{"formula": "Cd2GaAl2", "sg": "P2/m", "xc": "HSE06 hybrid DFT", "N(E) within ~0.2 eV of EF [states/eV per atom]": 0.377}
{"formula": "Hf4C2SbP", "sg": "P-6m2, no. 187", "xc": "DFT-LDA", "N(E) within ~0.2 eV of EF [states/eV per atom]": 0.433}
{"formula": "Hg5SeTe4", "sg": "R3m", "xc": "vdW-DF3-opt2", "remark": "doubtful: it includes the strain energy of another functional's geometry", "E_form [eV atom⁻¹]": -0.07}
{"formula": "In5P2AsSb2", "sg": "R3m", "xc": "DFT (PBEsol)", "polycrystalline shear modulus in the Voigt-Reuss-Hill approximation [GPa]": 23.52, "VRH-averaged elastic modulus E [GPa]": 61.35, "elastic modulus C11 [GPa]": 86.69, "elastic modulus C12 [GPa]": 37.68, "elastic modulus C13 [GPa]": 30.64, "elastic modulus C33 [GPa]": 98.81}
{"formula": "NbIrSi", "sg": "F-43m", "xc": "r2SCAN+SOC", "me* [m0]": 0.23}
{"formula": "Ni4In5Sn3", "sg": "P-43m", "xc": "DFT-LDA", "calculated bandgap [eV]": 0.00}
{"formula": "TlCsSiCl5Br", "sg": "Imm2, no. 44", "xc": "HSE06 hybrid DFT", "calculated min. direct gap [eV]": 4.217}
{"formula": "Sr6AuN", "sg": "C2/m", "xc": "DFT-LDA", "E_form [eV atom⁻¹]": -0.51}
{"formula": "TiSiC2", "sg": "P-4m2, no. 115", "xc": "DFT (PBEsol)", "bulk elastic modulus [GPa]": 190}
{"formula": "BaCa2SiO5", "sg": "P-42m", "xc": "DFT (PBEsol)", "⟨ε∞⟩": 3.509, "directionally averaged long-wavelength refractive index": 1.873, "refractive index difference ne − no": 0.003}
{"formula": "anatase TiO2", "sg": "I41/amd", "experiment": "smallest direct gap = 3.5 eV (anatase)", "xc": "GLLB-SC", "calculated min. direct gap [eV]": 4.541}
{"formula": "YAuC2", "sg": "Amm2", "xc": "HISS", "N(E) within ~0.2 eV of EF [states/eV per atom]": 0.162, "average electron speed at the Fermi level [10⁵ m/s]": 6.700}